Simulation summary

Q: What does r²SCAN+rVV10 give for one H2O molecule in amorphous Si:H at 10 at.% H concentration (cell composition H12Si108) (most favorable site in one cell, center to nearest glass atom 2.69 Å before insertion, shortest contact after insertion 1.89 Å for H–H) (remark: not checked against measurements; a learned potential made the glass; for the intact gas, which may also react with the glass)?
A: The solution energy (from the free gas, negative if bound) is -0.50 eV and the zero-point correction to the solution energy is 0.03 eV.

Task: estimate the r²SCAN+rVV10 result for HBr on aminated monoclinic-phase HfO2(001), 3.8 μ₂-NH2 and 3.8 μ₂-OH per nm² (molecular adsorption, coverage 0.95 nm⁻²) (remark: the surface is metastable, as it has a lower form; at best metastable, as a reacted form is lower in r2SCAN+rVV10).
Answer: deformation energy of the surface 0.02 eV, deformation energy of the adsorbate 0.00 eV, interaction energy of the deformed adsorbate and surface -0.42 eV, nonlocal dispersion term of the adsorption energy -0.19 eV, zero-point energy change on adsorption 0.04 eV and highest harmonic wavenumber of the adsorbate 2588 cm-1

Q: What does hybrid DFT (HSE06) give for As replacing Si neighboring F replacing O in alpha-quartz silica (charge +1, spin 1/2, about C1 symmetry, nucleus: O with 2 Si at 1.61 to 1.63 Å, 3.13 Å from the atom with the most spin) (remark: this charge is never the stable one)?
A: The isotropic ¹⁷O hyperfine coupling a is -4.38 MHz, the axial ¹⁷O hyperfine coupling b (A∥ = a + 2b) is -1.60 MHz, the quadrupole coupling eQVzz/h of ¹⁷O is -5.21 MHz, the field-gradient asymmetry η is 0.28, the net spin on the atom (in its Voronoi cell) is 0.012 electrons and the net s spin on the atom (in its PAW sphere) is 0.001 electrons.

Task: estimate the DFT (LDA) result for wurtzite-type Al0.67Sc0.33N containing 4.17 at.% substitutional arsenic on an anion basis (relaxed lattice parameters and positions (zero stress), one Al32Sc16N46As2 SQS, no configurational averaging) (remark: not checked against measurements).
Answer: lattice constant a 3.266 Å and lattice constant c 5.021 Å

Task: estimate the PBE0-D3(BJ)//ωB97X-D3(BJ) result for the gas-phase ion-pair formation e⁻ + WH2F4 → WHF4⁺ + H⁻ + e⁻ (remark: not checked against measurements).
Answer: thermochemical threshold energy at 0 K 10.36 eV

Q: What does DFT (r2SCAN) give for fcc rhodium(111) electrodes sandwiching roughly 20 Å of melt-quenched TaN (lowest-energy of 3 small supercells, listed bottom upward, close-packed rows parallel, leads in a twin relation) (remark: this method missed its lab check; a learned potential made the glass; it has moments that may be an artifact)?
A: The rigid work of separation (at the weakest rigid cut) is 3.61 J/m², the relaxed work of separation (at the weakest rigid cut) is 3.41 J/m², the rigid work of separation (between the lower Rh and the TaN) is 5.78 J/m² and the rigid work of separation (between the TaN and the upper Rh) is 5.80 J/m².

Q: What does DFT (r2SCAN) give for interstitial H near the interface of SiO2 on the polar faces of 4H-SiC (1.6 Å into the amorphous SiO2 from interface 1, the Si face, (0001), of 4H-SiC against SiO2, bonded to 1 O at charge +1, bonded to 1 Si at charge -1, Fermi level at the VBM of 4H-SiC, against H2 molecules) (remark: one site in one model; the H stays a proton, with its electrons on the stack's own atoms; not checked against measurements)?
A: The formation energy (charge 0) is 2.30 eV.

Task: estimate the r²SCAN+rVV10 result for the reaction AlCl3(py)2* + 3 H* (on O) → Al vacancy holding 3 H + AlCl3(py)2(g) (py = pyridine) at a top Al atom (originally bonded to 3 O) on adsorbate-free amorphous Al2O3 (1.11 nm^2 surface supercell) (remark: not checked against measurements; a state may be metastable; crowded by its periodic images; one patch of a glass that a learned potential made).
Answer: desorption energy of the etch product 2.37 eV

Task: estimate the r²SCAN+rVV10 result for a surface Mo atom (bonded to 10 Mo, and to Cl of the adsorbate; level with the adsorbate-free surface's top heavy atom; one of 7 alike) beside reacted Si2Cl6 (split into 2 × ClSi (on Mo) and 4 × Cl (on Mo)) on bare Mo(110) (coverage 0.89 per nm²) (remark: other products may be lower).
Answer: shortest bond length Mo-Mo 2.64 Å, longest bond length Mo-Mo 3.17 Å and bond length Mo-Cl (to the adsorbate) 2.57 Å

Task: estimate the r²SCAN ΔSCF result for Ga replacing Zn in zinc oxide (charge +1, atom: Zn with 4 O at 1.95 to 2.03 Å, 3.3 Å from the defect) (remark: such values missed their lab check, which had only other elements).
Answer: core-level Zn 2p binding-energy shift (relative to the perfect crystal) 0.55 eV, initial-state part of the Zn 2p shift (relative to the perfect crystal) 0.54 eV and final-state (screening) part of the Zn 2p shift (relative to the perfect crystal) 0.01 eV

Task: estimate the DFT (r2SCAN) result for Er on In's site in ZnInGaO4 (R3m).
Answer: distance from the Er atom to its nearest neighbour, O (charge 0) 2.23 Å and displacement of the Er atom from the lattice site (charge 0) 0.18 Å

Task: estimate the PBEsol on HSE06+D3(BJ) geometries result for an O dangling bond (backed by one Si) (charge +1; 0.3 Å into the amorphous SiO2 from the interface; nearest its centre are O at 0.0 Å, S at 1.6 Å and Si at 1.7 Å) in a stack of SiO2 (amorphous) on MoS2 (monolayer) (remark: atoms' shifts narrowly missed their lab check; one small model of the interface; atoms move off their sites).
Answer: initial-state Si 2p binding-energy shift caused by the defect (one atom 4.2 Å from the defect's centre) 0.53 eV

Task: estimate the harmonic transition-state theory on r²SCAN+rVV10//rev-vdW-DF2 result for the reaction TaF5* + AlH3* → AlH3F* + TaF4* on Al-terminated Al3Ta(110) (remark: the same calculation in rev-vdW-DF2 missed its lab check on barriers).
Answer: log10 of the forward rate constant in s⁻¹ (200 °C, per site at unit coverages) 8.5, log10 of the forward rate constant in s⁻¹ (300 °C, per site at unit coverages) 9.3, log10 of the forward rate constant in s⁻¹ (400 °C, per site at unit coverages) 9.9 and log10 of the backward rate constant in s⁻¹ (300 °C, per site at unit coverages) 8.0

Q: What does DFT (LDA) give for polar orthorhombic (Pca21) Hf0.5Zr0.5O2 with Ga on 12.5% of the cation sites and compensating vacancies on 3.12% of the O sites ((001) film, -2% biaxial strain, Hf14Zr14Ga4O62 SQS cell, single domain, axis 1 = long axis, axis 3 ∥ P (fluorite reference)) (remark: not checked against measurements)?
A: The elastic constant C11 is 375 GPa, the elastic constant C22 is 346 GPa, the elastic constant C33 is 381 GPa, the elastic constant C23 is 127 GPa, the elastic constant C13 is 107 GPa and the elastic constant C12 is 162 GPa.

Task: estimate the scalar-relativistic r²SCAN result for a pair of neutral Ar and Cs atoms in vacuum (lowest-energy electronic solution found).
Answer: highest occupied orbital energy (0.6 Å apart) -3.28 eV, highest occupied orbital energy (0.7 Å apart) -3.51 eV, highest occupied orbital energy (0.8 Å apart) -3.99 eV, highest occupied orbital energy (0.9 Å apart) -3.25 eV, highest occupied orbital energy (1 Å apart) -2.14 eV and highest occupied orbital energy (1.1 Å apart) -2.72 eV

Task: estimate the DFT-PBEsol result for GaN, layered hexagonal, buckling suppressed by constraint, cation-site dopants Sr (8.33%) and Ti (8.33%) (relaxed lattice parameters and positions (zero stress), one Ga40Sr4Ti4N48 SQS, no configurational averaging) (remark: not checked against measurements).
Answer: energy relative to the wurtzite phase 364.3 meV per formula unit